First-principles data

Task: estimate the r2SCAN+U+rVV10 result for orthorhombic Bi2CoO3(SO4) in Pbcm, #57.
Answer: distance to the convex hull 2 meV per atom, mass density 6.90 g/cm³ and formation energy E_f calculated with spin–orbit coupling (SOC) -1.436 eV per atom

Task: estimate the r2SCAN+U result for monoclinic Ag3FeV2O8 in C2/c, #15.
Answer: distance to the convex hull 0.0 meV per atom and mass density 5.63 g/cm³